Simulation summary

Compound	Symmetry	Case	Theory	Remark	γ_surf [J m⁻²]
Hf2ScSi2	P4/mbm, no. 127	(100) slab, 7.0 Å thick layer	HSE06	doubtful: it includes the strain energy of another functional's geometry	2.2
ordered Mg0.2Cd0.8Se0.2Te0.8	Cm, no. 8	(010) slab, 9.1 Å thick layer	TM	doubtful: it includes the strain energy of another functional's geometry	0.3
Mg2TiZr2	I4/mmm, no. 139	(110) slab, 8.5 Å thick layer	EAM (force field)	-	1.2
Mg2Si (dimagnesium silicide)	P4/nmm, no. 129	(100) slab, 4.1 Å thick layer	mBEEF	doubtful: it includes the strain energy of another functional's geometry	0.6
AgCuInY	F-43m, no. 216	(110) slab, 7.1 Å thick layer	HSE06	doubtful: it includes the strain energy of another functional's geometry	1.2
Hf3N4Nb	R-3m, no. 166	(11-20) slab, 6.3 Å thick layer	r2SCAN+rVV10	-	3.0
In2Mg3Ni2	R-3m, no. 166	(10-11) slab, 11.5 Å thick layer	r2SCAN+rVV10	doubtful: it includes the strain energy of another functional's geometry	1.1
Au3Ca2Zn6	P-62m, no. 189	(10-10) slab, 19.8 Å thick layer	vdW-DF3-opt1	doubtful: it includes the strain energy of another functional's geometry	1.1
W3Mo2	R-3m	(0001) surface, 13.6 Å film	LDA	doubtful: it includes the strain energy of another functional's geometry	3.8
Pt4Cu3Al	C2/m	(100) surface, 9.9 Å film	HSE06	doubtful: it includes the strain energy of another functional's geometry	1.8
L12 InPt3	Pm-3m, no. 221	(311) slab, 7.2 Å thick layer	HSE06	doubtful: it includes the strain energy of another functional's geometry	1.8
ordered Mg0.6Hg0.4Se	I-4m2, no. 119	(100) slab, 6.4 Å thick layer	HISS	doubtful: it includes the strain energy of another functional's geometry	0.4
Mg4Sn3	Immm, no. 71	(100) slab, 6.5 Å thick layer	HSEsol	doubtful: it includes the strain energy of another functional's geometry	0.7
Ca2InIr2Sn3	Cm, no. 8	(010) slab, 10.8 Å thick layer	SOGGA	doubtful: it includes the strain energy of another functional's geometry	1.3
CuFePd2	I4/mmm, no. 139	(100) slab, 7.8 Å thick layer	PET-OMat-S (machine-learned potential)	-	1.7
Y5SiSe5	C2/m	(100) surface, 18.2 Å film	MS-B86bl	doubtful: it includes the strain energy of another functional's geometry	1.1